DFT results

[Sn(H2PO4)(OH)3(H2O)2]⁰(aq), octahedral, singlet, ligand bound by 1 phosphoryl O, protonated at phosphoryl O ×2; ligand, in any protonation state: phosphate; ωB97M-V/SMD//B3LYP-D4 with no outer waters; Wiberg bond order from Sn to the ligand's phosphoryl O 0.45; lowest Wiberg bond order from Sn to hydroxide 0.57; highest Wiberg bond order from Sn to hydroxide 0.66; lowest Wiberg bond order from Sn to water 0.30; highest Wiberg bond order from Sn to water 0.31